Relaxed structures from a DFT study of MoO2Cl2 adsorbed on Si-terminated Mo3Si(110) precovered with 8.9 Si per nm²

They can include metastable forms and reference structures, such as a clean host or a free molecule. Learned potentials proposed many of the starting structures, and made any amorphous part.

A slab (Cl2Mo49O2Si36), relaxed in rev-vdW-DF2 with the first 32 atoms held:
89
Lattice="11.9807 0 0 -3.9936 11.2955 0 0 0 25" pbc="T T F"
Si 5.99 0 6
Si 9.984 1.412 6
Si 1.997 2.824 6
Si 5.99 4.236 6
Si -1.997 5.648 6
Si 1.997 7.06 6
Si 5.99 8.472 6
Si -1.997 9.884 6
Mo 0.499 0.706 6.865
Mo 3.494 0.706 6.865
Mo -0.499 3.53 6.865
Mo 8.486 3.53 6.865
Mo 4.493 6.354 6.865
Mo 7.488 6.354 6.865
Mo 0.499 9.178 6.865
Mo 3.494 9.178 6.865
Mo 7.987 0.706 7.729
Mo 5.99 2.118 7.729
Mo 3.994 3.53 7.729
Mo 1.997 4.942 7.729
Mo 0 6.354 7.729
Mo -1.997 7.766 7.729
Mo 7.987 9.178 7.729
Mo 5.99 10.589 7.729
Mo 1.498 2.118 8.594
Mo 10.483 2.118 8.594
Mo 6.489 4.942 8.594
Mo 9.485 4.942 8.594
Mo 2.496 7.766 8.594
Mo 5.491 7.766 8.594
Mo -1.498 10.589 8.594
Mo 1.498 10.589 8.594
Si 3.997 5.639 9.428
Si 7.987 7.068 9.434
Si 0.004 8.479 9.436
Si 3.983 9.885 9.444
Si 0.006 0.001 9.45
Si 3.998 1.414 9.455
Si 7.998 2.837 9.453
Si -0.002 4.237 9.453
Mo 9.448 0.658 10.314
Mo 6.511 0.778 10.303
Mo 5.46 3.437 10.335
Mo 2.544 3.569 10.297
Mo 1.461 6.326 10.312
Mo -1.471 6.401 10.312
Mo -2.525 9.144 10.326
Mo 6.524 9.231 10.311
Mo 2.018 0.742 11.135
Mo 7.999 4.96 11.14
Mo 5.988 6.332 11.105
Mo 4.021 7.75 11.106
Mo -0.018 10.618 11.101
Mo 0.02 2.123 11.154
Mo 10.003 3.551 11.165
Mo 2.005 9.164 11.165
Mo 3.553 5.038 12.047
Mo 7.645 2.188 12.14
Mo 0.374 4.912 12.125
Mo 8.432 7.645 12.117
Mo -0.404 7.904 12.1
Mo 4.397 10.417 12.135
Mo 7.512 10.712 12.149
Mo 4.469 2.082 12.395
Si 6.049 0.066 12.651
Si 10.002 1.4 12.734
Si 2.066 3.028 12.741
Si 5.939 4.169 12.716
Si 6.077 8.535 12.746
Si -1.971 5.73 12.796
Si 1.979 6.937 12.756
Si -2.129 9.743 12.798
Si 0.728 1.051 13.644
Si 7.096 6.14 13.645
Si 2.999 0.35 13.65
Si -0.51 3.163 13.706
Si 8.467 3.993 13.683
Si 4.588 6.67 13.688
Si 3.32 8.821 13.747
Si 0.665 9.443 13.651
Si 8.067 0.73 14.155
Si -0.016 6.336 14.305
Si -2.084 7.705 14.344
Si 6.116 10.783 14.332
O 1.992 9.293 14.788
Mo 5.137 0.173 15.007
Cl 4.534 2.506 15.056
O 6.99 0.701 15.402
Cl -0.094 10.474 16.681

A slab (Cl2Mo49O2Si36), relaxed in rev-vdW-DF2 with the first 32 atoms held:
89
Lattice="11.9807 0 0 -3.9936 11.2955 0 0 0 25" pbc="T T F"
Si 5.99 0 6
Si 9.984 1.412 6
Si 1.997 2.824 6
Si 5.99 4.236 6
Si -1.997 5.648 6
Si 1.997 7.06 6
Si 5.99 8.472 6
Si -1.997 9.884 6
Mo 0.499 0.706 6.865
Mo 3.494 0.706 6.865
Mo -0.499 3.53 6.865
Mo 8.486 3.53 6.865
Mo 4.493 6.354 6.865
Mo 7.488 6.354 6.865
Mo 0.499 9.178 6.865
Mo 3.494 9.178 6.865
Mo 7.987 0.706 7.729
Mo 5.99 2.118 7.729
Mo 3.994 3.53 7.729
Mo 1.997 4.942 7.729
Mo 0 6.354 7.729
Mo -1.997 7.766 7.729
Mo 7.987 9.178 7.729
Mo 5.99 10.589 7.729
Mo 1.498 2.118 8.594
Mo 10.483 2.118 8.594
Mo 6.489 4.942 8.594
Mo 9.485 4.942 8.594
Mo 2.496 7.766 8.594
Mo 5.491 7.766 8.594
Mo -1.498 10.589 8.594
Mo 1.498 10.589 8.594
Si 3.985 1.417 9.431
Si 7.984 7.049 9.445
Si 3.996 9.879 9.424
Si -3.991 11.288 9.432
Si 7.998 2.836 9.455
Si -0.006 4.218 9.453
Si 3.985 5.654 9.458
Si 0.006 8.462 9.451
Mo 6.533 0.75 10.298
Mo 9.466 0.663 10.319
Mo 5.45 3.499 10.285
Mo 2.516 3.626 10.336
Mo 1.464 6.256 10.317
Mo -1.441 6.373 10.331
Mo -2.541 9.115 10.301
Mo 6.521 9.202 10.326
Mo 2.006 0.709 11.116
Mo -0.004 2.107 11.146
Mo 5.976 6.316 11.132
Mo 4.019 7.745 11.125
Mo 2.004 9.201 11.143
Mo 0 10.592 11.131
Mo 9.993 3.523 11.169
Mo 7.996 4.952 11.169
Mo 4.458 2.027 12.019
Mo 7.624 2.167 12.116
Mo -0.452 7.91 12.145
Mo 4.405 10.447 12.077
Mo 7.524 10.72 12.096
Mo 8.411 7.656 12.154
Mo 0.41 4.832 12.287
Mo 3.543 4.961 12.37
Si 1.945 7.051 12.593
Si 6.065 0.159 12.744
Si 2.076 2.843 12.712
Si 5.942 4.032 12.725
Si -2.124 9.807 12.731
Si 9.933 1.334 12.796
Si -1.968 5.661 12.775
Si 6.095 8.622 12.82
Si 3.324 0.481 13.649
Si 7.127 6.054 13.65
Si 4.848 6.789 13.636
Si 0.669 9.654 13.609
Si 0.891 0.842 13.657
Si -0.488 2.964 13.705
Si 8.421 3.958 13.715
Si 3.096 8.974 13.653
Si 7.982 0.681 14.305
Si -2.301 7.482 14.348
Si 6.071 10.646 14.32
O 0.77 5.52 14.389
Si 0.023 7.038 14.463
Mo 2.63 6.581 14.906
Cl 3.567 4.393 14.962
O 1.065 7.622 15.615
Cl 3.947 7.374 16.681

A slab (Cl2Mo49O2Si36), relaxed in rev-vdW-DF2 with the first 32 atoms held:
89
Lattice="11.9807 0 0 -3.9936 11.2955 0 0 0 25" pbc="T T F"
Si 5.99 0 6
Si 9.984 1.412 6
Si 1.997 2.824 6
Si 5.99 4.236 6
Si -1.997 5.648 6
Si 1.997 7.06 6
Si 5.99 8.472 6
Si -1.997 9.884 6
Mo 0.499 0.706 6.865
Mo 3.494 0.706 6.865
Mo -0.499 3.53 6.865
Mo 8.486 3.53 6.865
Mo 4.493 6.354 6.865
Mo 7.488 6.354 6.865
Mo 0.499 9.178 6.865
Mo 3.494 9.178 6.865
Mo 7.987 0.706 7.729
Mo 5.99 2.118 7.729
Mo 3.994 3.53 7.729
Mo 1.997 4.942 7.729
Mo 0 6.354 7.729
Mo -1.997 7.766 7.729
Mo 7.987 9.178 7.729
Mo 5.99 10.589 7.729
Mo 1.498 2.118 8.594
Mo 10.483 2.118 8.594
Mo 6.489 4.942 8.594
Mo 9.485 4.942 8.594
Mo 2.496 7.766 8.594
Mo 5.491 7.766 8.594
Mo -1.498 10.589 8.594
Mo 1.498 10.589 8.594
Si 4 5.664 9.445
Si 7.98 7.067 9.434
Si -0.006 8.48 9.419
Si 3.999 9.883 9.44
Si 7.986 11.289 9.442
Si 4.011 1.402 9.455
Si 7.989 2.821 9.451
Si -0.002 4.249 9.451
Mo 9.465 0.662 10.327
Mo 6.56 0.767 10.334
Mo 5.475 3.488 10.3
Mo 2.512 3.575 10.273
Mo 1.474 6.312 10.326
Mo -1.486 6.401 10.312
Mo -2.561 9.141 10.326
Mo 6.518 9.216 10.339
Mo 2.009 0.724 11.136
Mo 0.007 2.107 11.131
Mo 9.99 3.534 11.13
Mo 7.996 4.936 11.108
Mo 6.006 6.344 11.13
Mo 3.998 7.784 11.148
Mo 1.99 9.185 11.111
Mo -0.005 10.599 11.157
Mo 3.492 5.014 12.03
Mo -0.413 7.895 12.034
Mo 4.464 2.065 12.063
Mo 0.37 4.881 12.128
Mo 8.454 7.593 12.143
Mo 4.412 10.45 12.114
Mo 7.645 2.216 12.218
Mo 7.507 10.691 12.194
Si 2.085 2.951 12.738
Si 5.899 4.164 12.743
Si 6.073 0.153 12.756
Si 10.009 1.433 12.764
Si -1.951 5.68 12.782
Si 1.947 6.977 12.794
Si 6.057 8.457 12.812
Si -2.12 9.773 12.766
Si 4.821 6.358 13.53
Si 0.66 9.573 13.64
Si 3.352 0.448 13.655
Si 0.913 0.893 13.655
Si -0.35 3.055 13.709
Si 8.25 4.253 13.741
Si 3.044 9.065 13.692
Si 7.328 6.492 14.134
Si 6.016 10.633 14.216
Si 8.185 0.872 14.347
Si 0.037 6.402 14.283
Si -1.957 7.832 14.254
O 3.722 8.625 15.13
Mo 5.48 7.811 15.383
O 6.186 9.631 15.527
Cl 7.684 7.039 16.351
Cl 4.552 6.027 16.57

A slab (Cl2Mo49O2Si36), relaxed in rev-vdW-DF2 with the first 32 atoms held:
89
Lattice="11.9807 0 0 -3.9936 11.2955 0 0 0 25" pbc="T T F"
Si 5.99 0 6
Si 9.984 1.412 6
Si 1.997 2.824 6
Si 5.99 4.236 6
Si -1.997 5.648 6
Si 1.997 7.06 6
Si 5.99 8.472 6
Si -1.997 9.884 6
Mo 0.499 0.706 6.865
Mo 3.494 0.706 6.865
Mo -0.499 3.53 6.865
Mo 8.486 3.53 6.865
Mo 4.493 6.354 6.865
Mo 7.488 6.354 6.865
Mo 0.499 9.178 6.865
Mo 3.494 9.178 6.865
Mo 7.987 0.706 7.729
Mo 5.99 2.118 7.729
Mo 3.994 3.53 7.729
Mo 1.997 4.942 7.729
Mo 0 6.354 7.729
Mo -1.997 7.766 7.729
Mo 7.987 9.178 7.729
Mo 5.99 10.589 7.729
Mo 1.498 2.118 8.594
Mo 10.483 2.118 8.594
Mo 6.489 4.942 8.594
Mo 9.485 4.942 8.594
Mo 2.496 7.766 8.594
Mo 5.491 7.766 8.594
Mo -1.498 10.589 8.594
Mo 1.498 10.589 8.594
Si 3.999 1.398 9.435
Si 3.996 5.648 9.439
Si 7.979 7.051 9.428
Si -0.005 8.468 9.447
Si 3.985 9.878 9.421
Si 7.989 11.284 9.447
Si 7.99 2.818 9.464
Si -0.016 4.239 9.453
Mo 9.473 0.671 10.321
Mo 6.533 0.771 10.331
Mo 5.474 3.484 10.274
Mo 2.51 3.577 10.286
Mo 1.457 6.299 10.315
Mo -1.485 6.396 10.334
Mo -2.538 9.135 10.313
Mo 6.53 9.219 10.317
Mo 2.008 0.72 11.121
Mo 0.005 2.104 11.136
Mo 7.978 4.914 11.144
Mo 3.981 7.737 11.13
Mo 9.972 3.506 11.165
Mo 5.989 6.342 11.161
Mo 1.992 9.175 11.161
Mo -0.013 10.59 11.16
Mo 4.471 2.058 12.034
Mo 4.379 10.47 11.986
Mo 0.347 4.873 12.137
Mo 3.512 5.005 12.055
Mo 8.429 7.64 12.076
Mo -0.421 7.904 12.105
Mo 7.543 10.693 12.184
Mo 7.628 2.167 12.267
Si 2.101 2.958 12.742
Si 5.885 4.1 12.729
Si 6.038 0.136 12.766
Si 9.989 1.341 12.789
Si 9.963 5.656 12.783
Si 1.905 6.934 12.787
Si 6.001 8.623 12.763
Si -2.094 9.816 12.791
Si 3.375 0.521 13.65
Si 0.909 0.993 13.61
Si 4.569 6.619 13.641
Si 3.343 8.822 13.649
Si -0.426 3.058 13.679
Si 6.999 6.272 13.701
Si 0.8 9.557 13.657
Si 8.248 4.138 13.802
Si 8.211 0.477 14.235
Si 0.037 6.228 14.315
Si -1.885 7.662 14.337
O -2.261 9.415 14.489
Mo 7.685 8.629 14.628
Si 6.472 10.887 14.646
O 9.01 7.357 15.54
Cl 11.31 0.541 16.371
Cl 6.166 8.113 16.373

A slab (Cl2Mo49O2Si36), relaxed in rev-vdW-DF2 with the first 32 atoms held:
89
Lattice="11.9807 0 0 -3.9936 11.2955 0 0 0 25" pbc="T T F"
Si 5.99 0 6
Si 9.984 1.412 6
Si 1.997 2.824 6
Si 5.99 4.236 6
Si -1.997 5.648 6
Si 1.997 7.06 6
Si 5.99 8.472 6
Si -1.997 9.884 6
Mo 0.499 0.706 6.865
Mo 3.494 0.706 6.865
Mo -0.499 3.53 6.865
Mo 8.486 3.53 6.865
Mo 4.493 6.354 6.865
Mo 7.488 6.354 6.865
Mo 0.499 9.178 6.865
Mo 3.494 9.178 6.865
Mo 7.987 0.706 7.729
Mo 5.99 2.118 7.729
Mo 3.994 3.53 7.729
Mo 1.997 4.942 7.729
Mo 0 6.354 7.729
Mo -1.997 7.766 7.729
Mo 7.987 9.178 7.729
Mo 5.99 10.589 7.729
Mo 1.498 2.118 8.594
Mo 10.483 2.118 8.594
Mo 6.489 4.942 8.594
Mo 9.485 4.942 8.594
Mo 2.496 7.766 8.594
Mo 5.491 7.766 8.594
Mo -1.498 10.589 8.594
Mo 1.498 10.589 8.594
Si 3.995 1.413 9.437
Si 3.982 5.657 9.445
Si 7.988 7.053 9.441
Si 3.997 9.882 9.425
Si -3.989 11.291 9.442
Si 8.001 2.836 9.454
Si -0.013 4.226 9.452
Si 0.001 8.468 9.451
Mo 9.464 0.667 10.323
Mo 6.536 0.753 10.303
Mo 5.467 3.486 10.29
Mo 2.507 3.599 10.305
Mo 1.429 6.281 10.316
Mo -1.455 6.381 10.333
Mo -2.536 9.12 10.307
Mo 6.529 9.209 10.329
Mo 2.015 0.727 11.129
Mo 5.989 6.325 11.114
Mo 4.018 7.755 11.119
Mo 2.002 9.199 11.147
Mo 0.002 10.603 11.14
Mo 0.002 2.113 11.151
Mo 9.993 3.523 11.164
Mo 7.995 4.953 11.168
Mo 4.462 2.05 12.055
Mo 7.636 2.17 12.127
Mo 3.527 5.015 12.09
Mo 4.416 10.448 12.078
Mo 7.53 10.717 12.104
Mo 8.412 7.651 12.162
Mo -0.431 7.902 12.155
Mo 0.395 4.836 12.272
Si 1.977 7.033 12.627
Si 6.073 0.165 12.748
Si 2.114 2.913 12.747
Si 5.903 4.076 12.735
Si -2.116 9.794 12.742
Si 9.95 1.337 12.8
Si -1.98 5.662 12.779
Si 6.073 8.579 12.816
Si 4.785 6.657 13.596
Si 3.103 8.979 13.649
Si 0.676 9.651 13.619
Si 3.345 0.47 13.667
Si 0.927 0.846 13.653
Si -0.439 2.949 13.718
Si 8.389 3.983 13.715
Si 7.107 6.085 13.659
Si 8.013 0.674 14.304
Si -2.277 7.509 14.346
Si 6.089 10.617 14.316
O 0.726 5.467 14.369
Si 0.042 7.004 14.457
Mo 2.642 6.48 14.976
O 1.083 7.542 15.632
Cl 3.3 4.371 15.666
Cl 3.954 7.553 16.602

A slab (Cl2Mo49O2Si36), relaxed in rev-vdW-DF2 with the first 32 atoms held:
89
Lattice="11.9807 0 0 -3.9936 11.2955 0 0 0 25" pbc="T T F"
Si 5.99 0 6
Si 9.984 1.412 6
Si 1.997 2.824 6
Si 5.99 4.236 6
Si -1.997 5.648 6
Si 1.997 7.06 6
Si 5.99 8.472 6
Si -1.997 9.884 6
Mo 0.499 0.706 6.865
Mo 3.494 0.706 6.865
Mo -0.499 3.53 6.865
Mo 8.486 3.53 6.865
Mo 4.493 6.354 6.865
Mo 7.488 6.354 6.865
Mo 0.499 9.178 6.865
Mo 3.494 9.178 6.865
Mo 7.987 0.706 7.729
Mo 5.99 2.118 7.729
Mo 3.994 3.53 7.729
Mo 1.997 4.942 7.729
Mo 0 6.354 7.729
Mo -1.997 7.766 7.729
Mo 7.987 9.178 7.729
Mo 5.99 10.589 7.729
Mo 1.498 2.118 8.594
Mo 10.483 2.118 8.594
Mo 6.489 4.942 8.594
Mo 9.485 4.942 8.594
Mo 2.496 7.766 8.594
Mo 5.491 7.766 8.594
Mo -1.498 10.589 8.594
Mo 1.498 10.589 8.594
Si 4.002 1.407 9.438
Si 3.985 5.647 9.432
Si 7.985 7.067 9.445
Si 0.004 8.477 9.445
Si 3.987 9.881 9.449
Si -3.992 11.291 9.445
Si 8.004 2.826 9.455
Si -0.009 4.237 9.455
Mo 9.463 0.662 10.326
Mo 6.545 0.752 10.308
Mo 5.471 3.462 10.302
Mo 2.518 3.59 10.291
Mo 1.451 6.325 10.318
Mo -1.477 6.396 10.323
Mo -2.526 9.136 10.331
Mo 6.524 9.229 10.317
Mo 1.999 0.741 11.099
Mo 7.988 4.945 11.146
Mo 5.978 6.315 11.11
Mo 4.017 7.742 11.112
Mo -0.021 10.616 11.11
Mo 0.011 2.12 11.151
Mo 9.992 3.544 11.164
Mo 2.002 9.17 11.183
Mo 4.465 2.07 12.085
Mo 0.355 4.901 12.139
Mo 3.549 5.013 12.071
Mo 8.431 7.643 12.135
Mo -0.407 7.897 12.114
Mo 4.382 10.428 12.143
Mo 7.641 2.165 12.165
Mo 7.522 10.72 12.163
Si 5.989 0.101 12.707
Si 2.087 2.986 12.736
Si 6.072 8.55 12.75
Si 10.012 1.408 12.767
Si 5.91 4.108 12.75
Si -1.993 5.706 12.809
Si 1.972 6.919 12.754
Si -2.102 9.782 12.79
Si 3.192 0.423 13.586
Si 7.053 6.133 13.635
Si 0.862 0.968 13.65
Si -0.409 3.089 13.72
Si 8.402 4.003 13.71
Si 4.56 6.684 13.691
Si 3.342 8.816 13.735
Si 0.678 9.423 13.667
Si 8.055 0.683 14.179
Si -0.049 6.324 14.308
Si -2.095 7.715 14.338
Si 6.123 10.769 14.336
O 2.023 9.255 14.785
Mo 5.12 0.061 15.199
O 6.991 0.546 15.442
Cl 4.33 2.081 16.043
Cl -0.17 10.044 16.589
